Task: estimate the RPBE//rev-vdW-DF2 result for Co(acac)3 adsorbed on Si-terminated CoSi2(111) precovered with 4.0 CH3 per nm² (1.49 nm² cell, acac: acetylacetonate) (remark: the same calculation in rev-vdW-DF2 missed its lab check on clean surfaces; it binds differently on the clean surface).
Answer: change in adsorption energy relative to the clean surface (positive = weaker binding) -1.11 eV

Q: What does RPBE//rev-vdW-DF2 give for Ru(Me-amd)2(CO)2 adsorbed on Ru(0001) precovered with 23.9 B per nm² (1.59 nm² cell, Me-amd: N,N'-dimethylacetamidinate) (remark: the same calculation in rev-vdW-DF2 missed its lab check on clean surfaces; the surface itself rearranges; the search may have missed a lower arrangement of the layer; the clean surface was searched harder than the layer; it binds differently on the clean surface)?
A: The change in adsorption energy relative to the clean surface (positive = weaker binding) is 0.18 eV.

Q: What does RPBE//rev-vdW-DF2 give for adsorbed SiH2Cl2 on CoSi(100) (mixed Co/Si termination, 13.7 Si/nm² preadsorbed) (slab cell with a surface area of 1.17 nm²) (remark: the same calculation in rev-vdW-DF2 missed its lab check on clean surfaces; an adsorbed state may be short-lived; it may split as it lands; it binds differently on the clean surface)?
A: The change in adsorption energy relative to the clean surface (positive = weaker binding) is 0.93 eV.

Q: What does optB88-vdW//rev-vdW-DF2 give for SiH3CH3 adsorbed on the Si-terminated NiSi2(111) surface pre-covered by 15.6 Ni nm⁻² (slab cell with a surface area of 1.15 nm²) (remark: the same calculation in rev-vdW-DF2 missed its lab check on clean surfaces; it binds differently on the clean surface)?
A: The change in adsorption energy relative to the clean surface (positive = weaker binding) is -1.05 eV.

Q: What does rev-vdW-DF2 give for Mo(PhEt)2 adsorbed on Mo(321) precovered with 7.8 O per nm² (1.67 nm² cell, PhEt: ethylbenzene) (remark: this method missed its lab check on clean surfaces; a pose with a barely broken bond is lower; an adsorbate's ring lies on the surface, and has nearly left its metal; an adsorbed state may be short-lived; it binds differently on the clean surface)?
A: The change in adsorption energy relative to the clean surface (positive = weaker binding) is 3.28 eV.

Task: estimate the r2SCAN+rVV10//rev-vdW-DF2 result for Pt(CH2CHCH2)2/PtSi(011) (b < a < c setting, Si-terminated) with 15.8 Si/nm² preadsorbed (slab cell with a surface area of 1.58 nm²) (remark: the same calculation in rev-vdW-DF2 missed its lab check on clean surfaces; the surface itself rearranges; the search may have missed a lower arrangement of the layer; it binds differently on the clean surface).
Answer: change in adsorption energy relative to the clean surface (positive = weaker binding) 1.17 eV

Task: estimate the RPBE//rev-vdW-DF2 result for Rh(CH2CHCH2)3 adsorbed on Rh(111) with an H precoverage of 12.7 nm⁻² (slab cell with a surface area of 1.57 nm²) (remark: the same calculation in rev-vdW-DF2 missed its lab check on clean surfaces; an adsorbed state may be short-lived; it may split as it lands; it binds differently on the clean surface).
Answer: change in adsorption energy relative to the clean surface (positive = weaker binding) -0.02 eV

Q: What does rev-vdW-DF2 give for SiH2I adsorbed on the Si-terminated Mo3Si(110) surface pre-covered by 5.9 I nm⁻² (slab cell with a surface area of 1.35 nm²) (remark: this method missed its lab check on clean surfaces; an adsorbed state may be short-lived)?
A: The change in adsorption energy relative to the clean surface (positive = weaker binding) is 1.64 eV.

Q: What does optB88-vdW//rev-vdW-DF2 give for AlH(CH3) adsorbed on Al-terminated θ-CuAl2(001) precovered with 1.1 iPr-amd per nm² (1.83 nm² cell, iPr-amd: N,N'-diisopropylacetamidinate) (remark: the same calculation in rev-vdW-DF2 missed its lab check on clean surfaces; the clean surface's cell may differ in width)?
A: The change in adsorption energy relative to the clean surface (positive = weaker binding) is 0.13 eV.

Task: estimate the rev-vdW-DF2 result for Al(C2H5)3 on C2H5-covered, Al-terminated Al3Ta(110) (C2H5 coverage 5.0 nm⁻²) (slab cell with a surface area of 1.4 nm²) (remark: this method missed its lab check on clean surfaces; it may split as it lands; an adsorbed state may be short-lived; it binds differently on the clean surface).
Answer: change in adsorption energy relative to the clean surface (positive = weaker binding) 0.85 eV

Task: estimate the r2SCAN+rVV10//rev-vdW-DF2 result for SiH4 adsorbed on Si-terminated C54-TiSi2(111) precovered with 6.6 I per nm² (1.36 nm² cell) (remark: the same calculation in rev-vdW-DF2 missed its lab check on clean surfaces; the surface itself rearranges; an adsorbed state may be short-lived; a pose with a barely broken bond is lower).
Answer: change in adsorption energy relative to the clean surface (positive = weaker binding) -0.01 eV

Q: What does r2SCAN+rVV10//rev-vdW-DF2 give for AlCl3 adsorbed on Al-terminated RuAl(100) precovered with 1.9 chd per nm² (1.61 nm² cell, chd: 1,3-cyclohexadiene) (remark: the same calculation in rev-vdW-DF2 missed its lab check on clean surfaces; the clean surface's cell may differ in width)?
A: The change in adsorption energy relative to the clean surface (positive = weaker binding) is -0.18 eV.